First-principles data

Task: estimate the vdW-DF3-opt2 result for hexagonal Zr2Si (space group P63/mmc, hexagonal).
Answer: density of electronic states g(E) within roughly 0.2 eV on either side of the Fermi level 0.405 states/eV per atom

Q: What does r²SCAN give for PbHg4SeTe4 (space group R3m)?
A: The ΔE_f is -0.2 eV per atom.

Q: What does HSE give for Rb2CrF5 (space group P4/mmm) (+1.5% biaxial strain in the (001) plane)?
A: The highest zone-center phonon frequency of the computed cell is 607.9 cm⁻¹, the maximum spin magnetic moment on a single atom is 2.563 Bohr magnetons, the strain energy E_s is 1.156 meV/atom and the average in-plane stress (tensile positive) is 0.608 GPa.

Q: What does GGA-PBEsol give for monoclinic Zn6SSe2Te3 (space group Pm, monoclinic)?
A: The bulk modulus B is 58 GPa.

Q: What does GGA-PBEsol give for hexagonal Eu2Ag6AlGa3 (space group P-6m2, hexagonal) (remark: without LO-TO splitting)?
A: The top zone-centre optical mode is 290 cm⁻¹.

Q: What does HSE give for cubic HfAuZn2 (space group F-43m, cubic)?
A: The average volume per atom is 17 Å3/atom.

Q: What does HISS give for tetragonal Hf2RhNi (space group P4/mmm, tetragonal)?
A: The density of electronic states g(E) within roughly 0.2 eV on either side of the Fermi level is 0.711 states/eV per atom.

Q: What does r²SCAN give for tetragonal InAsO4 (space group I41/amd, tetragonal) (remark: without LO-TO splitting)?
A: The top zone-centre optical mode is 892 cm⁻¹.